Simulation summary

formula & case & method & principal ⁷Li hyperfine value (smallest in size) [MHz] & principal ⁷Li hyperfine value (middle in size) [MHz] & principal ⁷Li hyperfine value (largest in size) [MHz] \\
\hline
wurtzite aluminium nitride & nearest-neighbor $\mathrm{Hf_{Al}}$–$\mathrm{Li_{Al}}$ pair, charge 0, spin 1/2, about C1 symmetry, nucleus: Li with 4 N at 1.92 to 2.26 Å, part of the defect, 2.26 Å from the atom with the most spin & HSE06 hybrid DFT & 4.50 & -5.82 & -5.85 \\